Calculated properties

barium magnesium iridium hydride BaMg₂IrH₈ (#164) by DFT (r2SCAN) → formation energy -0.46 eV/atom